When the activated complex of the gas-phase reaction in which Si2Cl6 silylates MoOF4 to yield MoO(SiCl3)F3 and SiCl3F (singlet PES) is calculated with ωB97X-D3(BJ), the Mo-F distance (breaking bond) is 2.21 Å, the Mo-F Mayer bond order (breaking bond) is 0.26, the Si-Si distance (breaking bond) is 2.63 Å, the Si-Si Mayer bond order (breaking bond) is 0.56, the Mo-Si distance (forming bond) is 3.13 Å and the Mo-Si Mayer bond order (forming bond) is 0.27.

When the reactant-side complex (gas-phase protolysis, Mo(NH2)F5 + NH3 → Mo(NH2)2F4 + HF) (spin multiplicity 1) is calculated with ωB97X-D3(BJ), the Mo-F distance (bond that the reaction breaks) is 1.92 Å, the Mo-F Mayer bond order (bond that the reaction breaks) is 0.82, the H-N distance (bond that the reaction breaks) is 1.01 Å, the H-N Mayer bond order (bond that the reaction breaks) is 0.96, the Mo-N distance (bond that the reaction forms) is 2.27 Å and the Mo-N Mayer bond order (bond that the reaction forms) is 0.56.